Calculated properties

| formula | space group | theory | density of states within about 0.4 eV of the Fermi level [states/eV per atom] |
|---|---|---|---|
| SrMg2Au | Cmcm | SOGGA11 | 0.555 |